Simulation summary

One H2 molecule in Y<sub>2</sub>O<sub>3</sub> glass was studied in transition-state theory on r2SCAN+rVV10 (remark: not checked against measurements; a learned potential made the glass; for the intact gas, which may also react with the glass; uncertain by an order of magnitude or more; a real film may be far more permeable; in some cells counted from a lower form of the glass, or a lower path may be missing), where its log10 of the permeability coefficient in mol/(m·s·Pa) at infinite dilution and 25 °C, median over 5 simulation cells equals -42.0, its log10 of the permeability coefficient in mol/(m·s·Pa) at infinite dilution and 200 °C, median over 5 simulation cells equals -31.5 and its log10 of the permeability coefficient in mol/(m·s·Pa) at infinite dilution and 400 °C, median over 5 simulation cells equals -26.3. Within r2SCAN+rVV10, the band of the Ir-O stretch of O bonded to Ir and Mo (one mode per cell) at the reacting site after the step MoO2Cl* → MoO2* + Cl* (earlier: MoO2Cl2 dissociates at its bond to Cl) on clean Ir(111) surface (1.0 nm² surface cell) (remark: the product may have lower forms) is found to have a mean bond distance of the stretching bonds of 2.118 angstrom and a Cartesian force constant of the bonded pair projected onto the bond axis of 5.1 eV/Å². Within r²SCAN, an O atom (bonded to 1 In and 2 Ga; 1.92 Å from the defect) at an O vacancy with one H 2.5 Å away (charge +1; as H on metal; the missing O was bonded to 3 Ga; the metals nearest to the vacant site are Ga at 1.8 Å, Ga at 2.2 Å, Ga at 2.3 Å, Zn at 2.8 Å and Ga at 3.1 Å) in a-InGaZnO (In:Ga:Zn = 1:4:1) (remark: such values missed their lab check; a learned potential made the glass) is found to have an electric quadrupole coupling constant C_Q of the O-17 nucleus of 5.69 MHz and a quadrupolar asymmetry parameter η<sub>Q</sub> of 0.56. Within HSE06, Al on Zr's site next to La on Zr's site in monoclinic ZrO2 (space group P21/c) (charge -1, spin 1/2, about C1 symmetry, nucleus: O with 1 O at 2.12 Å and 3 Zr at 2.13 to 2.17 Å, 2.12 Å from the atom with the most spin) (remark: this charge is never the stable one) is found to have a smallest-magnitude principal value of the ¹⁷O hyperfine tensor of 2.87 MHz, a principal component of A(¹⁷O) with the second-largest magnitude of 3.20 MHz, a ¹⁷O A-tensor eigenvalue of largest magnitude of -228 MHz and a core contribution to the ¹⁷O Fermi contact term of 66.2 MHz.